DFT results

crystal & system & functional & remark & log10 of the monomeric fraction of all formula units in equilibrium at 100 °C & log10 of the monomeric fraction of all formula units in equilibrium at 200 °C & log10 of the monomeric fraction of all formula units in equilibrium at 300 °C & log10 of the monomeric fraction of all formula units in equilibrium at 400 °C \\
\hline
gaseous RuCl2(CO)3 & p = 10 Pa, p(N$_{2}$) = 100 Pa & r2SCAN-D4//PBE0-D3(BJ) & not checked against measurements & -6.0 & -3.1 & -1.3 & -0.1 \\